First-principles data

Q: What does r²SCAN give for Ba3YPd2O9 [P63/mmc]?
A: The NN Pd–O separation is 1.95 Å, the NN Y–O separation is 2.18 Å and the NN Ba–O separation is 2.94 Å.

Q: What does r²SCAN give for Er3B5O12 [Pmna]?
A: The m_h* (∥ c) is 2.3 m_0, the m*_h,b is 14 m_0 and the effective mass of holes in the a direction is 17 m_0.